First-principles data

an isolated pair of neutral Be and Sb atoms, lowest electronic state found, head-on collision, by centre-of-mass energy
functional: scalar-relativistic PBE0
remark: not checked against measurements
minimum interatomic separation R_min in a collision at 1 eV: 1.756 Å
minimum interatomic separation R_min in a collision at 3 eV: 1.626 Å
minimum interatomic separation R_min in a collision at 10 eV: 1.389 Å
minimum interatomic separation R_min in a collision at 30 eV: 1.100 Å
minimum interatomic separation R_min in a collision at 100 eV: 0.809 Å
minimum interatomic separation R_min in a collision at 300 eV: 0.587 Å

an isolated pair of neutral Se and Ag atoms, lowest electronic state found, head-on collision, by centre-of-mass energy
functional: scalar-relativistic ωB97M-V
remark: not checked against measurements
minimum interatomic separation R_min in a collision at 1 eV: 1.867 Å
minimum interatomic separation R_min in a collision at 3 eV: 1.774 Å
minimum interatomic separation R_min in a collision at 10 eV: 1.596 Å
minimum interatomic separation R_min in a collision at 30 eV: 1.378 Å
minimum interatomic separation R_min in a collision at 100 eV: 1.121 Å
minimum interatomic separation R_min in a collision at 300 eV: 0.894 Å

bromine–rubidium neutral-atom pair in isolation, collision: head-on, energy: CM frame, electronic state: lowest found
functional: scalar-relativistic CCSD(T)
remark: not checked against measurements
minimum interatomic separation R_min in a collision at 1 eV: 2.093 Å
minimum interatomic separation R_min in a collision at 3 eV: 1.998 Å
minimum interatomic separation R_min in a collision at 10 eV: 1.788 Å
minimum interatomic separation R_min in a collision at 30 eV: 1.493 Å
minimum interatomic separation R_min in a collision at 100 eV: 1.152 Å
minimum interatomic separation R_min in a collision at 300 eV: 0.869 Å

an isolated pair of neutral Sn and Au atoms, lowest electronic state found, head-on collision, by centre-of-mass energy
functional: scalar-relativistic ωB97M-V
remark: not checked against measurements
minimum interatomic separation R_min in a collision at 1000 eV: 0.763 Å
minimum interatomic separation R_min in a collision at 3000 eV: 0.561 Å

tellurium–gold neutral-atom pair in isolation, collision: head-on, energy: CM frame, electronic state: lowest found
functional: scalar-relativistic ωB97M-V
remark: not checked against measurements
minimum interatomic separation R_min in a collision at 1 eV: 1.999 Å
minimum interatomic separation R_min in a collision at 3 eV: 1.914 Å
minimum interatomic separation R_min in a collision at 10 eV: 1.748 Å
minimum interatomic separation R_min in a collision at 30 eV: 1.538 Å
minimum interatomic separation R_min in a collision at 100 eV: 1.276 Å
minimum interatomic separation R_min in a collision at 300 eV: 1.029 Å

an isolated pair of neutral Ne and Ge atoms, lowest electronic state found, head-on collision, by centre-of-mass energy
functional: scalar-relativistic MP2
remark: not checked against measurements
minimum interatomic separation R_min in a collision at 1 eV: 1.936 Å
minimum interatomic separation R_min in a collision at 3 eV: 1.640 Å
minimum interatomic separation R_min in a collision at 10 eV: 1.340 Å
minimum interatomic separation R_min in a collision at 30 eV: 1.100 Å
minimum interatomic separation R_min in a collision at 100 eV: 0.862 Å
minimum interatomic separation R_min in a collision at 1000 eV: 0.4297 Å

sodium–titanium neutral-atom pair in isolation, collision: head-on, energy: CM frame, electronic state: lowest found
functional: scalar-relativistic CCSD(T)
remark: not checked against measurements; less sure, as one determinant describes the pair poorly
minimum interatomic separation R_min in a collision at 1 eV: 2.135 Å
minimum interatomic separation R_min in a collision at 3 eV: 1.789 Å

aluminum–titanium neutral-atom pair in isolation, collision: head-on, energy: CM frame, electronic state: lowest found
functional: scalar-relativistic CCSD(T)
remark: not checked against measurements
minimum interatomic separation R_min in a collision at 1 eV: 1.971 Å
minimum interatomic separation R_min in a collision at 3 eV: 1.756 Å
minimum interatomic separation R_min in a collision at 10 eV: 1.465 Å
minimum interatomic separation R_min in a collision at 100 eV: 0.922 Å
minimum interatomic separation R_min in a collision at 300 eV: 0.650 Å
minimum interatomic separation R_min in a collision at 1000 eV: 0.4283 Å

beryllium–thallium neutral-atom pair in isolation, collision: head-on, energy: CM frame, electronic state: lowest found
functional: scalar-relativistic PBE0
remark: not checked against measurements; lacks spin-orbit coupling, which matters here
minimum interatomic separation R_min in a collision at 1 eV: 1.901 Å
minimum interatomic separation R_min in a collision at 3 eV: 1.698 Å
minimum interatomic separation R_min in a collision at 10 eV: 1.401 Å
minimum interatomic separation R_min in a collision at 30 eV: 1.122 Å
minimum interatomic separation R_min in a collision at 100 eV: 0.842 Å
minimum interatomic separation R_min in a collision at 300 eV: 0.615 Å

chlorine–scandium neutral-atom pair in isolation, collision: head-on, energy: CM frame, electronic state: lowest found
functional: scalar-relativistic MP2
remark: not checked against measurements
minimum interatomic separation R_min in a collision at 1000 eV: 0.4622 Å
minimum interatomic separation R_min in a collision at 3000 eV: 0.3012 Å

an isolated pair of neutral He and Sn atoms, lowest electronic state found, head-on collision, by centre-of-mass energy
functional: scalar-relativistic CCSD(T)
remark: not checked against measurements
minimum interatomic separation R_min in a collision at 1000 eV: 0.2832 Å
minimum interatomic separation R_min in a collision at 3000 eV: 0.1605 Å

cesium–platinum neutral-atom pair in isolation, collision: head-on, energy: CM frame, electronic state: lowest found
functional: scalar-relativistic CCSD(T)
remark: not checked against measurements; less sure, as one determinant describes the pair poorly
minimum interatomic separation R_min in a collision at 1000 eV: 0.776 Å

lanthanum–thallium neutral-atom pair in isolation, collision: head-on, energy: CM frame, electronic state: lowest found
functional: scalar-relativistic CCSD(T)
remark: not checked against measurements; lacks spin-orbit coupling, which matters here
minimum interatomic separation R_min in a collision at 1 eV: 2.390 Å
minimum interatomic separation R_min in a collision at 3 eV: 2.212 Å
minimum interatomic separation R_min in a collision at 10 eV: 1.940 Å
minimum interatomic separation R_min in a collision at 30 eV: 1.647 Å
minimum interatomic separation R_min in a collision at 100 eV: 1.318 Å

phosphorus–rhodium neutral-atom pair in isolation, collision: head-on, energy: CM frame, electronic state: lowest found
functional: scalar-relativistic r²SCAN
remark: not checked against measurements
minimum interatomic separation R_min in a collision at 1 eV: 1.591 Å
minimum interatomic separation R_min in a collision at 3 eV: 1.532 Å
minimum interatomic separation R_min in a collision at 10 eV: 1.404 Å
minimum interatomic separation R_min in a collision at 30 eV: 1.226 Å
minimum interatomic separation R_min in a collision at 100 eV: 0.996 Å
minimum interatomic separation R_min in a collision at 300 eV: 0.777 Å

argon–lanthanum neutral-atom pair in isolation, collision: head-on, energy: CM frame, electronic state: lowest found
functional: scalar-relativistic MP2
remark: not checked against measurements
minimum interatomic separation R_min in a collision at 1 eV: 2.520 Å
minimum interatomic separation R_min in a collision at 10 eV: 1.834 Å
minimum interatomic separation R_min in a collision at 30 eV: 1.505 Å
minimum interatomic separation R_min in a collision at 100 eV: 1.162 Å
minimum interatomic separation R_min in a collision at 300 eV: 0.866 Å
minimum interatomic separation R_min in a collision at 1000 eV: 0.599 Å

antimony–iridium neutral-atom pair in isolation, collision: head-on, energy: CM frame, electronic state: lowest found
functional: scalar-relativistic MP2
remark: not checked against measurements; lacks spin-orbit coupling, which matters here
minimum interatomic separation R_min in a collision at 1 eV: 1.853 Å
minimum interatomic separation R_min in a collision at 3 eV: 1.802 Å
minimum interatomic separation R_min in a collision at 10 eV: 1.681 Å
minimum interatomic separation R_min in a collision at 30 eV: 1.507 Å
minimum interatomic separation R_min in a collision at 100 eV: 1.259 Å
minimum interatomic separation R_min in a collision at 300 eV: 1.010 Å

titanium–krypton neutral-atom pair in isolation, collision: head-on, energy: CM frame, electronic state: lowest found
functional: scalar-relativistic r²SCAN
remark: not checked against measurements
minimum interatomic separation R_min in a collision at 1000 eV: 0.553 Å
minimum interatomic separation R_min in a collision at 3000 eV: 0.384 Å

zinc–bismuth neutral-atom pair in isolation, collision: head-on, energy: CM frame, electronic state: lowest found
functional: scalar-relativistic ωB97M-V
remark: not checked against measurements; lacks spin-orbit coupling, which matters here
minimum interatomic separation R_min in a collision at 1 eV: 2.186 Å
minimum interatomic separation R_min in a collision at 3 eV: 1.964 Å
minimum interatomic separation R_min in a collision at 10 eV: 1.696 Å
minimum interatomic separation R_min in a collision at 30 eV: 1.438 Å
minimum interatomic separation R_min in a collision at 100 eV: 1.162 Å

chlorine–xenon neutral-atom pair in isolation, collision: head-on, energy: CM frame, electronic state: lowest found
functional: scalar-relativistic Hartree-Fock
remark: not checked against measurements
minimum interatomic separation R_min in a collision at 1 eV: 2.564 Å
minimum interatomic separation R_min in a collision at 3 eV: 2.194 Å
minimum interatomic separation R_min in a collision at 10 eV: 1.819 Å
minimum interatomic separation R_min in a collision at 30 eV: 1.492 Å
minimum interatomic separation R_min in a collision at 100 eV: 1.165 Å
minimum interatomic separation R_min in a collision at 300 eV: 0.862 Å

cobalt–zinc neutral-atom pair in isolation, collision: head-on, energy: CM frame, electronic state: lowest found
functional: scalar-relativistic LDA
remark: not checked against measurements
minimum interatomic separation R_min in a collision at 1 eV: 1.774 Å
minimum interatomic separation R_min in a collision at 3 eV: 1.652 Å
minimum interatomic separation R_min in a collision at 10 eV: 1.435 Å
minimum interatomic separation R_min in a collision at 30 eV: 1.212 Å
minimum interatomic separation R_min in a collision at 100 eV: 0.968 Å
minimum interatomic separation R_min in a collision at 300 eV: 0.750 Å

neon–osmium neutral-atom pair in isolation, collision: head-on, energy: CM frame, electronic state: lowest found
functional: scalar-relativistic Hartree-Fock
remark: not checked against measurements; lacks spin-orbit coupling, which matters here
minimum interatomic separation R_min in a collision at 1 eV: 2.222 Å
minimum interatomic separation R_min in a collision at 3 eV: 1.837 Å
minimum interatomic separation R_min in a collision at 10 eV: 1.513 Å
minimum interatomic separation R_min in a collision at 30 eV: 1.239 Å
minimum interatomic separation R_min in a collision at 100 eV: 0.961 Å

cobalt–thallium neutral-atom pair in isolation, collision: head-on, energy: CM frame, electronic state: lowest found
functional: scalar-relativistic PBE0
remark: not checked against measurements; lacks spin-orbit coupling, which matters here
minimum interatomic separation R_min in a collision at 1 eV: 2.002 Å
minimum interatomic separation R_min in a collision at 3 eV: 1.878 Å
minimum interatomic separation R_min in a collision at 10 eV: 1.662 Å
minimum interatomic separation R_min in a collision at 30 eV: 1.421 Å
minimum interatomic separation R_min in a collision at 100 eV: 1.140 Å

tin–tantalum neutral-atom pair in isolation, collision: head-on, energy: CM frame, electronic state: lowest found
functional: scalar-relativistic PBE0
remark: not checked against measurements; lacks spin-orbit coupling, which matters here
minimum interatomic separation R_min in a collision at 1 eV: 2.061 Å
minimum interatomic separation R_min in a collision at 3 eV: 1.963 Å
minimum interatomic separation R_min in a collision at 10 eV: 1.770 Å
minimum interatomic separation R_min in a collision at 30 eV: 1.527 Å
minimum interatomic separation R_min in a collision at 100 eV: 1.240 Å

beryllium–gallium neutral-atom pair in isolation, collision: head-on, energy: CM frame, electronic state: lowest found
functional: scalar-relativistic Hartree-Fock
remark: not checked against measurements
minimum interatomic separation R_min in a collision at 1000 eV: 0.3023 Å
minimum interatomic separation R_min in a collision at 3000 eV: 0.1835 Å